When MnSnO4 (Cmmm) is calculated with r²SCAN+U, the atomic volume is 11 Å³ per atom.